Formula  Case  Method  Remark  E_m of the substitutional Ga–Cu vacancy pair along [-101] [eV]  E_m of the substitutional Ga–Cu vacancy pair along [1-21] [eV]
interfacial diffusion of Ga along the N-terminated Cu(111)–TiN(111) coincidence boundary  4:3 heterointerface supercell, azimuthal angle 30°, misfit strain of -2.4% and -2.4% accommodated in TiN  PBEsol  the same calculation in r2SCAN missed its lab check; an idealized interface  0.81  0.81